Computed values

DFT-r2SCAN run on Sc4CSeS2 (space group Imma), Imma-ordered, unlike-pair fraction 46% finished: volume = 17.2 Å³ per atom
DFT (LDA) run on Ge6PbTe8 (space group R-3) finished: density of states within about 0.4 eV of the Fermi level = 0.395 states/eV per atom
SOGGA run on HfLi4Zn (space group F-43m) finished: volume = 15.4 Å³ per atom
DFT-PBEsol run on MgHf2O5 (space group Cmcm) finished: onset of strong absorption (10 per μm) = 5.475 eV, reflectance at 589 nm = 11.67 %, refractive index at 589 nm = 2.038, extinction coefficient at 589 nm = 0.000, refractive index at 193 nm = 2.722, extinction coefficient at 193 nm = 0.992